Mo3WTe8 (Imm2) (+2% biaxial strain in the (010) plane, other dimensions held) was studied in r2SCAN+rVV10, where its mean distance to the nearest neighbour equals 2.739 Å, its shortest distance from Te to its first shell of neighbours equals 2.737 Å and its longest distance from Te to its first shell of neighbours equals 2.743 Å. A sheet of MoSe2 (+2.4% uniaxial strain in its plane, at right angles to a shortest lattice vector) was studied in GGA-PBEsol, where its mean distance to the nearest neighbour equals 2.515 Å, its height between the outermost atoms equals 3.306 Å, its shortest distance from Mo to its first shell of neighbours equals 2.515 Å, its longest distance from Mo to its first shell of neighbours equals 2.534 Å and its transverse strain in the plane equals -0.469 %. Within rev-vdW-DF2, a sheet of MnSiS3 (lattice parameters set to ZnSiS3 values) is found to have a mean distance to the nearest neighbour of 2.361 Å, a height between the outermost atoms of 5.482 Å and a mean distance from the Mn site to its 3 nearest neighbours of 2.331 Å. Within PBE+D3(BJ), InSbSe2Te (No. 160) (ε_biax = +2% in the (0001) plane, all other strains zero) is found to have a mean distance to the nearest neighbour of 2.877 Å, a shortest distance from Se to its first shell of neighbours of 2.833 Å and a longest distance from Se to its first shell of neighbours of 3.026 Å. Tl3TaSe4 (No. 217) (lattice parameters set to Tl3VSe4 values) was studied in GGA-PBEsol, where its mean distance to the nearest neighbour equals 2.671 Å and its mean distance from the Ta site to its 4 nearest neighbours equals 2.394 Å. Within GGA-PBE, cubic CoPb2TeO6 (remark: not the ground state; doubtful) is found to have a mean distance to the nearest neighbour of 2.174 Å. A sheet of Zr2SnPtSe8 (+1.6% uniaxial strain along a shortest lattice vector, other dimensions held) was studied in DFT-LDA, where its mean distance to the nearest neighbour equals 2.562 Å, its height between the outermost atoms equals 3.196 Å, its shortest distance from Pt to its first shell of neighbours equals 2.504 Å and its longest distance from Pt to its first shell of neighbours equals 2.544 Å. Within GGA-PBE, SrRuO3 (No. 140) (ε_biax = -2.4% in the (001) plane, all other strains zero) is found to have a mean distance to the nearest neighbour of 2.082 Å, a shortest distance from O to its first shell of neighbours of 1.960 Å and a longest distance from O to its first shell of neighbours of 2.008 Å. Within GGA-PBEsol, Ni7Au (No. 225) (+1.5% [110]/[001] shear strain) is found to have a mean distance to the nearest neighbour of 2.504 Å, a shortest distance from Ni to its first shell of neighbours of 2.504 Å and a longest distance from Ni to its first shell of neighbours of 2.531 Å. Co5PdNi (Cm) (+2% biaxial strain in the (001) plane, other dimensions held) was studied in GGA-PBE, where its mean distance to the nearest neighbour equals 2.489 Å, its shortest distance from Pd to its first shell of neighbours equals 2.593 Å and its longest distance from Pd to its first shell of neighbours equals 2.648 Å. ordered Hf0.25Zr0.75O2 (No. 121) (+1.5% strain along the [001] axis, no transverse cell relaxation) was studied in GGA-PBE, where its mean distance to the nearest neighbour equals 2.067 Å, its shortest distance from Hf to its first shell of neighbours equals 2.057 Å and its longest distance from Hf to its first shell of neighbours equals 2.057 Å. Within GGA-PBE, Pb3WS6 (No. 225) (lattice parameters set to Ba3WS6 values) is found to have a mean distance to the nearest neighbour of 2.711 Å and a mean distance from the Pb site to its first shell of neighbours of 3.563 Å. ordered Ta0.5Nb0.5P (No. 25) (+1.8% [001]/[010] shear strain) was studied in GGA-PBEsol, where its mean distance to the nearest neighbour equals 2.499 Å, its shortest distance from P to its first shell of neighbours equals 2.498 Å and its longest distance from P to its first shell of neighbours equals 2.546 Å. Within GGA-PBE, RePdAs (P31m) (on the lattice of MnPdAs) is found to have a mean distance to the nearest neighbour of 2.502 Å and a mean distance from the Re site to its 11 nearest neighbours of 2.865 Å. Within GGA-PBEsol, chalcopyrite CuInSe2 (ε_biax = +3% in the (001) plane, all other strains zero) is found to have a mean distance to the nearest neighbour of 2.503 Å, a shortest distance from In to its first shell of neighbours of 2.665 Å and a longest distance from In to its first shell of neighbours of 2.665 Å. Within GGA-PBEsol, Ta2TiVC4 (No. 47) (ε_biax = +1.6% in the (010) plane, all other strains zero) is found to have a mean distance to the nearest neighbour of 2.172 Å, a shortest distance from C to its first shell of neighbours of 2.172 Å and a longest distance from C to its first shell of neighbours of 2.227 Å. Ba2F3Cl (No. 160) (lattice parameters set to Sr2F3Cl values) was studied in GGA-PBEsol, where its mean distance to the nearest neighbour equals 2.554 Å and its mean distance from the Ba site to its first shell of neighbours equals 2.535 Å. Mn6Pt5Cu (No. 47) (ε_biax = -2.4% in the (010) plane, all other strains zero) was studied in GGA-PBE, where its mean distance to the nearest neighbour equals 2.643 Å, its shortest distance from Pt to its first shell of neighbours equals 2.635 Å and its longest distance from Pt to its first shell of neighbours equals 2.947 Å. Fe6CoPd (No. 38) (+2.25% [100]/[010] shear strain) was studied in GGA-PBEsol, where its mean distance to the nearest neighbour equals 2.427 Å, its shortest distance from Pd to its first shell of neighbours equals 2.477 Å and its longest distance from Pd to its first shell of neighbours equals 2.885 Å. Within GGA-PBEsol, Zr3Co3Ge2Si (No. 174) (lattice parameters set to Ti3Co3Ge2Si values) is found to have a mean distance to the nearest neighbour of 2.413 Å and a mean distance from the Zr site to its 15 nearest neighbours of 2.833 Å. Within GGA-PBEsol, VGe3 (Pm-3n) (+2.4% uniaxial strain along [111], other dimensions held) is found to have a mean distance to the nearest neighbour of 2.595 Å, a shortest distance from Ge to its first shell of neighbours of 2.527 Å and a longest distance from Ge to its first shell of neighbours of 3.128 Å. wurtzite GaP (No. 186) (+3.6% [0001]/[11-20] shear strain) was studied in GGA-PBEsol, where its mean distance to the nearest neighbour equals 2.344 Å, its shortest distance from P to its first shell of neighbours equals 2.344 Å and its longest distance from P to its first shell of neighbours equals 2.363 Å. AgBiCr2O8 (No. 82) (+5.4% [100]/[001] shear strain) was studied in GGA-PBEsol, where its mean distance to the nearest neighbour equals 1.777 Å, its shortest distance from Ag to its first shell of neighbours equals 2.343 Å and its longest distance from Ag to its first shell of neighbours equals 2.584 Å. Within GGA-PBE, A-site-ordered perovskite BaLaCo2O6 (No. 123) (+3% [001]/[110] shear strain) is found to have a mean distance to the nearest neighbour of 2.085 Å, a shortest distance from Ba to its first shell of neighbours of 2.770 Å and a longest distance from Ba to its first shell of neighbours of 2.877 Å.